- the gas-phase dissociative ionization e⁻ + GaMe2(iPr) → GaMe2⁺ + iPr + 2 e⁻: r2SCAN-D4//ωB97X-D3(BJ) (remark: not checked against measurements) Eth (thermochemical, 0 K) 8.53 eV
- α-cristobalite SiO2(101) with 4.9 single silanols per nm², etch step (*O)3SiBr + H2O(g) → (*O)3Si(OH) + HBr(g) (H2O replacing Br), 1.63 nm² cell: rev-vdW-DF2//r2SCAN+rVV10 (remark: r2SCAN+rVV10 missed its lab check on barriers; a higher saddle may lie on the way) E(TS) − E(adsorbed reactants) 0.95 eV, ΔETS vs. isolated reactants 0.36 eV, energy barrier for the back reaction from the adsorbed product complex 0.97 eV
- Ni1 Si1 [Pnma], substitutional Sn impurity at the Si site: GGA-PBEsol (remark: not checked against measurements) formation energy relative to the most stable Sn site in the extreme Ni-rich limit, where a native defect has zero formation energy 0.00 eV, formation energy relative to the most stable Sn site in the extreme Si-rich limit, where a native defect has zero formation energy 0.00 eV, relative formation energy of Sn (most stable site = 0) at chemical potentials midway between the two limits 0.00 eV
- reaction TiCpCl* → Ti(Cp)* + Cl* on N/Ti-terminated TiN(100): harmonic transition-state theory on r2SCAN+rVV10//rev-vdW-DF2 (remark: the same calculation in rev-vdW-DF2 missed its lab check on barriers) log10(kf/s⁻¹) at 200 °C -1.6, log10(kf/s⁻¹) at 300 °C 1.0, log10(kf/s⁻¹) at 400 °C 2.8, log10 of the site-normalized backward rate constant in s⁻¹ at unit coverages, 300 °C 9.9
- bare C54 TiSi2(001) surface, reaction [C4H9S]* + Ru(tmm)(CO)3 → [C4H9S]Ru(tmm)(CO)2* + CO (Ru(tmm)(CO)3 = tricarbonyl(trimethylenemethane)ruthenium) at a full inhibitor layer of butanethiol (bound by BuSH → C4H9S* + H*; 5.1 per nm²), less one molecule per cell,, simulation cell cross-section 1.57 nm²: r2SCAN+rVV10 (remark: not checked against measurements; other bonds change too; the slab has a lower form) E(adsorbed products) − E(separated reactants) 1.18 eV, reaction energy from the separated reactants to the separated products 1.01 eV
- V3Co [Pm-3n], r2SCAN structure: LAK + Boltzmann transport with a constant mean free path (remark: the same calculation in r2SCAN missed its lab check) Hall carrier density at 295 K from the absolute value of the average Hall coefficient 3.70 ×10²² cm⁻³, Hall-effect mobility at 295 K per nm of carrier mean free path 1.13 cm² V⁻¹ s⁻¹
- a proton bound to O at the 180° domain wall on (11-20) in R3c LiTaO3, the Y wall, charge +1, defect at (0.625, 0.875, 0.25) of the non-polar parent's rhombohedral cell, one defect per 81 Å² of wall: r2SCAN+rVV10 (remark: not checked against measurements) pristine-wall migration barrier for the same area of wall 0.130 eV
- monoclinic HfO2 [P21/c], interstitial Mo: r2SCAN with HSE06 band edges (remark: a lower state may be missing; less sure for a partly filled d or f shell; an unsure finite-size correction; the carriers may be the host's own; a charge may not be stable; the host's gap may be too narrow) (6+/5+) charge transition level above the VBM 0.42 eV, (6+/5+) charge transition level below the CBM 5.26 eV
- Al(CH3)(ads) on Ru(10-11), cell cross-section 0.93 nm^2: rev-vdW-DF2 (remark: at best metastable in rev-vdW-DF2; a forced packing, past saturation) work function at a coverage of 11.9 per nm² 3.95 eV, average net Bader charge on each adsorbate at 11.9 nm^-2 1.08 e, work function at a coverage of 13.0 per nm² 3.87 eV, average net Bader charge on each adsorbate at 13.0 nm^-2 1.07 e
- Si0.5Ge0.5(100)-(2×1) with one H per dimer atom, at an adsorbed HF amount of 0.8 nm⁻², 1.23 nm^2 surface supercell: r2SCAN+rVV10 (remark: a rebuilt layer, which a real surface needn't reach; one random arrangement of the alloy; this method missed its lab check on level shifts) energy of the highest occupied electronic state in the slab's upper half, with the vacuum level at zero -5.12 eV, LUMO energy of the top half of the slab with respect to the vacuum level -3.62 eV
- a-InGaZnO (In:Ga:Zn = 1:3:2), Ga atom (neighbours O at 1.83, 1.84, 1.90 and 1.91 Å; nearest metal Zn at 2.97 Å; 2.79 Å from the defect) at interstitial H (charge 0; as H on metal; nearest metals Zn at 1.8 Å, Ga at 1.9 Å, Ga at 2.8 Å, Ga at 2.8 Å and Zn at 3.1 Å): r²SCAN (remark: a learned potential made the glass; this form is never the stable one in HSE06) s-like net spin within the atom's PAW radius -0.002 electrons, p component of the local spin magnetization in the PAW sphere -0.003 electrons, d-orbital spin population in the atom's PAW sphere 0.001 electrons
- hexagonal La2O3 [P-3m1], La vacancy, μ_tot(q = -2) = 1 μB, μ_tot(q = -3) = 0 μB: r²SCAN (remark: one charge is never the lowest (negative U); from an extrapolated curve; such barriers missed their lab check, and real ones can be far lower) Marcus barrier for conduction-band electron capture by the -2 charge state 2.24 eV